{"formula": "wurtzite AlN", "case": "(Ge_Al–Hf_Al) defect complex, charge +1, spin 1/2, about C1 symmetry, nucleus: N with 3 Al at 1.89 to 1.91 Å and 1 Ge at 1.92 Å, 1.92 Å from the atom with the most spin", "xc": "PBEsol on HSE06 geometries", "remark": "this charge is never the stable one", "isotropic ¹⁴N hyperfine coupling a [MHz]": 41.0, "axial ¹⁴N hyperfine coupling b (A∥ = a + 2b) [MHz]": 3.33, "quadrupole coupling eQVzz/h of ¹⁴N [MHz]": 1.70, "net spin on the atom (in its Voronoi cell) [electrons]": 0.084}